## AgIBr2 (C2/m, No. 12)
r2SCAN results
a-axis length: 7.527 Å
lattice constant b: 4.223 Å
cell parameter along the c axis: 8.021 Å
calculated density: 5.147 g/cc
⟨dNN⟩: 2.770 Å
I–neighbour distance averaged over the 2 closest atoms: 2.740 Å

## SrTl2As2 (C2/m, No. 12)
r2SCAN results
a-axis length: 7.577 Å
lattice constant b: 4.374 Å
cell parameter along the c axis: 9.478 Å
calculated density: 7.088 g/cc
⟨dNN⟩: 2.874 Å
As–neighbour distance averaged over the 3 closest atoms: 2.799 Å

## 3R-AgInO2, Zn_In, 1 in 7
r2SCAN results
a-axis length: 3.253 Å
cell parameter along the c axis: 18.84 Å
average bond length at the dopant site (6 nearest neighbors): 2.127 Å
volumetric strain based on volume per atom: -2.484 %

## Ca5MgS6 (C2/m, No. 12)
r2SCAN results
a-axis length: 6.892 Å
lattice constant b: 11.94 Å
cell parameter along the c axis: 6.888 Å
calculated density: 2.592 g/cc
⟨dNN⟩: 2.758 Å
conventional-cell β: 109.5 degrees